First-principles data

GeNiPd (P2_1/m) | PBEsol+DMFT | maximum dynamically screened moment of a d shell in the paramagnetic state: 0.012 μB | max. d-shell μ_inst: 0.969 μB | mass enhancement factor: 1.140
AsIn4P3 (R3m), (11-20) surface plane, 8.4 Å thick film | hybrid DFT (HSE06) | surface energy σ: 0.62 J m⁻²
AuCl3K4 (Pm-3m), Te atom occupying a Cl lattice site, substituted fraction x = 1/12 | TASK | M_tot per cell: 1 μB | maximum spin magnetic moment on a single atom: 0.465 μB
C2Hf4SeSn (P-6m2), (11-20) surface plane, 5.0 Å thick film | DFT (PBEsol) | surface energy σ: 2.28 J m⁻²
HfPtS4 (P-3m1), neutral S vacancy (next to 3 Hf), 24-atom cell, from the pure elements | PET-OMat-S+D3(BJ) (machine-learned potential) | defect formation enthalpy ΔHf: 4.09 eV
Ru4V5W (P4/mmm), (1 1 0) surface plane, 4.2 Å thick film | DFT (r2SCAN) | average nearest-neighbour interatomic distance: 2.433 Å | slab thickness between the outermost nuclei: 2.031 Å | shortest interatomic distance: 2.396 Å
Co3Fe5Pd2 (P4/mmm), (1 0 1) surface plane, 8.1 Å thick film | DFT (PBEsol) | density of states within about 0.2 eV of the Fermi energy: 0.769 states/eV per atom | spin polarisation near the Fermi level: -57.25 %
Au3GeMg4 (C2/m) | DFT (PBEsol) | average volume per atom: 17.6 Å³/atom